HSE06 on r2SCAN geometries run on amorphous InGaZnO_x (In/Ga/Zn molar ratio 3/1/1), O atom (bonded to 3 In and 1 Zn at 1.98 to 2.44 Å), quenched structure 3, no defects (remark: such values missed their lab check; a learned potential made the glass) finished: quadrupole coupling C_Q of ¹⁷O = 1.86 MHz
r2SCAN-D4//ωB97X-D3(BJ) run on gaseous Ni(OMe)2⁺, quartet, cation of: dimethoxonickel (remark: the doublet is spin-contaminated, so the true gap may differ much; a ground state's spin is unsure) finished: electronic energy of the doublet relative to the quartet = 0.22 eV
r2SCAN run on sinoite (disilicon dinitride oxide), O_N-O_N pair, lowest-energy configuration for each charge state (remark: not checked against measurements) finished: lowest principal value of the elastic dipole (positive if it expands the crystal) (charge -2, Fermi level at the valence band top) = 1.8 eV, middle principal value of the elastic dipole (positive if it expands the crystal) (charge -2, Fermi level at the valence band top) = 10.2 eV, highest principal value of the elastic dipole (positive if it expands the crystal) (charge -2, Fermi level at the valence band top) = 17.2 eV
r2SCAN run on Co-on-Si substitutional defect at a C11b MoSi2 (112)/[1-10] symmetric tilt boundary, 1.22 solute atoms/nm² (remark: the functionals differ on the solute's moment) finished: magnetic moment of the Co solute = 1.24 μB
transition-state theory on optB88-vdW//r2SCAN+rVV10 run on a-HfO2 with a surface OH coverage of 6.7 per nm², (cyclopentadienyl)tris(dimethylamido)hafnium adsorbed on a full inhibitor layer of butylphosphonic acid (bound by BuPO3H2 + OH* → PC4H10O3* + H2O; 3.3 per nm²), less one molecule per cell,, at a gas pressure of 10 Pa, in a 1.19 nm² simulation cell (remark: not checked against measurements; one patch of a glass that a learned potential made; with estimated vibrations) finished: log10 of the equilibrium fractional coverage by the intact molecule, ignoring reactions (250 °C) = -1.7
r2SCAN run on wurtzite AlN with Ca on 8.33% of the cation sites and Ti on 8.33% of the cation sites, (0001) film at 0% biaxial strain, one quasi-random Al40Ca4Ti4N48 cell (remark: the same calculation in r2SCAN+rVV10 missed its lab check) finished: electromechanical coupling kt² = 8.1 %
r2SCAN+rVV10 run on bare (110) face of tungsten, reaction [C2H6N]* + Ru(EtCp)2 → EtCp* + [C2H6N]Ru(EtCp) (Ru(EtCp)2 = bis(ethylcyclopentadienyl)ruthenium) at a full inhibitor layer of bis(dimethylamino)dimethylsilane (bound by SiMe2(NMe2)2 → SiC4H12N* + C2H6N*; 1.3 per nm²), lateral cell area: 1.48 nm² (remark: not checked against measurements; from a constrained structure, not a true saddle) finished: transition-state energy (relative to the separated reactants) = 4.13 eV, activation barrier (from the adsorbed state) = 4.90 eV
RPBE//r2SCAN+rVV10 run on Si0.5Ge0.5(100)-(2×1) with its dimer atoms each bearing one F, etch step (*Ge)2SiF2 → the surface without it + SiF2(g) (SiF2 leaving; once the site has reacted with 1 F2), 1.22 nm² cell, Si site starting with 1.58 and 1.59 Å bonds to F and 2.37 and 2.37 Å bonds to Ge (remark: r2SCAN+rVV10 missed its lab check on desorption; one random arrangement of the alloy) finished: reaction energy (to the separated products) = 1.33 eV
scalar-relativistic CCSD(T) run on pair of neutral Be and Lu atoms in vacuum, lowest electronic state found, relative to the separated-atom limit (remark: not checked against measurements) finished: interaction energy (0.45 Å apart) = 624.9 eV, interaction energy (0.5 Å apart) = 455.1 eV, interaction energy (0.6 Å apart) = 257.3 eV, interaction energy (0.7 Å apart) = 155.6 eV, interaction energy (0.8 Å apart) = 97.34 eV, interaction energy (0.9 Å apart) = 61.64 eV
HSE06 on r2SCAN+rVV10 geometries run on monolayer H-MoTe2 on a polar monolayer of α-In2Se3, 2×2 on √3×√3 cells, rotated by 30°, the polar layer strained to fit, the polar layer's dipole towards H-MoTe2, which lies on its fourfold side (remark: not checked against measurements) finished: calculated band gap = 1.2 eV
rev-vdW-DF2 run on Ir(hfac)(CO)2 adsorbed on Ir(211), hfac: hexafluoroacetylacetonate (remark: this method missed its lab check on binding energies; some starts fell apart, so it may be short-lived) finished: harmonic free energy of adsorption at 10 Pa (200 °C) = -2.83 eV, harmonic free energy of adsorption at 10 Pa (300 °C) = -2.53 eV, harmonic free energy of adsorption at 10 Pa (400 °C) = -2.24 eV
r2SCAN+rVV10 run on 2×1-reconstructed (100) face of silicon with one hydrogen atom chemisorbed on every dimer atom, band of the C-C stretch of CH bonded to two C and Hf (2 modes per cell) at the reacting site after the step Si-H* + HfCp(NMe2)3 → Si-Hf(C5H5)(NMe2)2* + HNMe2, lateral cell size 1.2 nm² (remark: not checked against measurements; this method's intensities are noisy on Si and Ge, and weak ones by twofold or more; the product may have lower forms) finished: infrared intensity (per cell, field normal to the surface) = 0.3 km/mol
r2SCAN with semicore states run on amorphous InGaZnO4 (cooled at 270 K/ps), O atom (bonded to 2 Ga and 1 Zn at 1.81 to 1.98 Å), defect-free, quenched sample 7 (remark: such values missed their lab check; a learned potential made the glass) finished: quadrupole coupling C_Q of ¹⁷O = 5.50 MHz
r2SCAN run on H interstitial in 1:1:2 (In:Ga:Zn) amorphous In-Ga-Zn oxide, 162-atom cell, configuration 3, Fermi energy at the conduction band edge, ½H2 reference (remark: a learned potential made the glass; not checked against measurements) finished: formation energy at the most stable site (charge +1) = -1.13 eV, formation energy at the most stable site (charge -1, counting only the hydride at -1) = 1.10 eV
rev-vdW-DF2 run on MoO2Cl2 on clean Mo(110), coverage 0.89 per nm², reacted: split into MoCl (on Mo), 2 × O (on Mo) and Cl (on Mo), 2 Mo-O and 1 Mo-Cl bonds opened (remark: the same calculation in r2SCAN+rVV10 missed its lab check; other products may be lower) finished: reactive adsorption energy from the gas (negative if exothermic) = -5.30 eV
ωB97M-V/SMD//B3LYP-D4 run on H3O⁺-mediated Ga–Sb bond hydrolysis in Ga(OH)2(H2O)–SbH2 (GaSb cluster model) in aqueous solution, reactants plus 3 explicit H2O, etchant conc. 1 M, hydrolysis route (remark: this method missed its lab check; the change with temperature is unreliable; the metal has fewer neighbors than in many solids, so may react far more easily than its film; the metal may hold too few waters; ωB97M-V's barriers on metals are below measured ones) finished: Gibbs energy barrier at 80 °C (largest rise from the reactants or any minimum reached first) = 97.0 kJ/mol, log10 of the Eyring rate per bond in s⁻¹ (80 °C, 1 mol/L of etchant) = -1.5, Gibbs energy barrier at 160 °C (largest rise from the reactants or any minimum reached first) = 112.0 kJ/mol, log10 of the Eyring rate per bond in s⁻¹ (160 °C, 1 mol/L of etchant) = -0.5